First-principles data

aluminum phosphide (AlP) (P63mc, No. 186), constrained to the AlAs lattice by PBEsol => mean nearest-neighbour distance 2.456 angstrom, average nearest-neighbor distance at the 4-coordinate P site 2.459 angstrom
siderite (iron carbonate) (R-3c, No. 167), sheared by +4.5% between the [1-100] and [0001] axes by PBEsol => mean nearest-neighbour distance 1.451 angstrom, min. Fe–1NN distance 2.075 angstrom, maximum first-shell bond length around iron 2.144 angstrom